Crystal & Symmetry & System & Method & Remark & Result \\
\hline
N at the coincidence interface of Mo(110) with N-terminated TiN(111) & - & areal solute density 1/0.98 nm⁻², commensurate 14:13 surface cells, θ = 0.8°, ε(TiN) = 0.2%, -2.7% & r2SCAN & not checked against measurements; an idealized interface, with no sites tried inside the TiN; the fracture surfaces are metastable & bulk-to-free-surface segregation energy of an interstitial solute, bulk Mo to TiN fracture surface (negative ⇒ segregation favoured) -0.14 eV \\
β-Si3N4(0001) covered with NH2 (6.0 nm⁻²) and NH (6.0 nm⁻²) & - & band of the N-H stretch of hydrogen-bonded NH2 bonded to two Si (the higher in wavenumber of 2 such; one mode per cell) at the reacting site before the step N-MoF5* + NH3 → N-MoF4(NH2)* + HF (earlier: MoF6 binds at N-H and loses F as HF; one surface proton had also moved), 1.5 nm² supercell & rev-vdW-DF2 & such values missed their lab check in r2SCAN+rVV10 & harmonic vibrational wavenumber ν̃ 2880 1/cm \\
(101)-oriented α-cristobalite SiO2 with a single-silanol surface concentration of 4.9 × 10¹⁴ cm⁻² & - & Hf atom (in C8H14HfNO; bonded to O, N and 5 C, and to O of the surface) of the adsorbed product of the step O-Hf(C5H5)(NMe2)2* + MeOH → O-Hf(C5H5)(NMe2)(OMe)* + HNMe2 (earlier: HfCp(NMe2)3 binds at O-H and loses NMe2 as HNMe2), at a coverage of 0.61/nm² & r2SCAN ΔSCF on r2SCAN+rVV10 geometries & not checked against measurements; the product may have lower forms; less sure for a transition metal in a compound & Hf 4f7/2 core-electron binding energy shift (ΔCEBE) from Hf attached to 3 N and 5 C in gaseous (C5H5)Hf[N(CH3)2]3 1.10 eV; initial-state part of the Hf 4f7/2 shift (relative to Hf bonded to 3 N and 5 C in gaseous HfCp(NMe2)3) 1.37 eV; final-state (screening) part of the Hf 4f7/2 shift (relative to Hf bonded to 3 N and 5 C in gaseous HfCp(NMe2)3) -0.27 eV \\
periodic bulk crystal of NiCl2 & R-3m & etch reaction NiCl2(s) + N2H4(g) → NiCl2(N2H4)(g) & r2SCAN+rVV10 & - & ΔE_rxn per atom removed (overall reaction) 1.20 eV \\
half-Heusler MgNiSb & - & - & LAK & not checked against measurements & S_F, summed over both spins 29.1 Å⁻²; average Fermi velocity 7.47 ×10⁵ m/s; Fermi-level DOS per atom 0.467 states/(eV atom) \\
SiF2Cl⁺ formation from gas-phase SiF2ClBr (e⁻ + SiF2ClBr → SiF2Cl⁺ + Br + 2e⁻) & - & - & r2SCAN-D4//ωB97X-D3(BJ) & not checked against measurements & minimum energy thermochemically required for the reaction at 0 K 12.76 eV \\
aqueous conversion of [Ge(OH)5]⁻ (trigonal bipyramidal, singlet) to [GeO(OH)3]⁻ (tetrahedral, singlet) & - & stoichiometry completed with H₂O(l) & PBE0-D3(BJ)/SMD//B3LYP-D4 with no outer waters & not checked against measurements & standard Gibbs free energy change at 25 °C 8.2 kJ mol⁻¹ \\
hydroxylated hexagonal La2O3(0001) (10.0 OH nm⁻²) & - & reaction O-H* + ZrCp(NMe2)3 → O-Zr(C5H5)(NMe2)2* + HNMe2 (first ligand exchange), surface cell area 1.20 nm² & HSE06-D3(BJ)//r2SCAN+rVV10 & not checked against measurements & E_ads of the unreacted molecule (negative = bound) -1.65 eV; ΔE_rxn from the separated reactants to the separated products -1.64 eV; ΔE_rxn from the separated reactants to the separated products, at the most favourable site found -2.20 eV; energy of the adsorbed products relative to the separated reactants, before desorption -2.22 eV; desorption energy E_des (gaseous product) 0.58 eV \\
hydroxylated m-HfO2(-111) with terminal and bridging OH coverages of 2.3 and 2.3 nm⁻² & - & C atom (bonded to 2 H, N and C; one of 3 alike) of intact adsorbed NEt3, at a coverage of 0.76/nm² & HSE06 ΔSCF on r2SCAN+rVV10 geometries & its lab check passed, but had no case like this & binding energy E_b of the carbon 1s level with respect to the vacuum level of the surface without adsorbates (calibrated to one measured line) 290.63 eV \\
F_O defect in a-In-Zn-O (In/Zn = 5/1) & - & at the oxygen site with four indium nearest neighbours at 2.08, 2.17, 2.28 and 2.29 Å prior to defect formation & r2SCAN & a learned potential made the glass; not checked against measurements; one site in one model; in a larger cell the conduction band may take its electrons & trap depth E_c − E_t (+/−) -0.75 eV \\
BaTiO3 & P4mm & tetragonal perovskite structure, in shear on (010) along [100], other stresses relaxed & r2SCAN & this method missed its lab check; in r2SCAN the structure is unstable, or nearly so, even before it's strained; earlier instabilities weren't tested; the crystal gives way abruptly & τ_ideal (true shear stress, first peak) 25.8 GPa \\
Ta3N5 & Cmcm & Al_i & DD-RSH-CAM & - & minimum Al–N interatomic distance in charge state +3 2.03 Å \\